First-principles data

compound & space group & case & theory & result \\
\hline
alpha-quartz O2Si & No. 154 & Cu_i–N_O center, defect charge +2, C1 point symmetry & RPBE at r2SCAN's lattice & interatomic distance d_N–Si from the defect N, averaged over 2 adjacent Si atoms 1.760 Å \\
diamond cubic Si & - & N_i–C_Si center, q = -1, point group Cs & RPBE at r2SCAN's lattice & mean N–Si distance over 2 neighbors of the defect N atom in a 64-site cell with one k-point 1.653 Å; mean C–Si distance over 4 neighbors of the defect C atom in a 64-site cell with one k-point 1.991 Å \\
sinoite (N2OSi2) & - & N_O defect, q = -1, point group Cs & RPBE at r2SCAN's lattice & interatomic distance d_N–Si from the defect N, averaged over 2 adjacent Si atoms 1.632 Å \\